First-principles data

Sr2CaO3 [P-3m1], +1% biaxial strain in the (0001) plane
functional: QSGW
calculated lowest direct band-gap energy E_dir: 6.938 eV

HgZn3S4 [Cm], at 1.5 GPa
functional: r2SCANh
calculated lowest direct band-gap energy E_dir: 2.280 eV

Pb3Zn2Se5 [R3m]
functional: HISS+SOC
calculated lowest direct band-gap energy E_dir: 1.246 eV

yttrium niobate [P2/c, no. 13], +2.4% uniaxial strain along [100], other dimensions held
functional: DFT (PBEsol)
calculated lowest direct band-gap energy E_dir: 3.715 eV
experimental value: unstrained YNbO4 (C2/c): optical gap = 4.3 eV (luminescence excitation spectrum)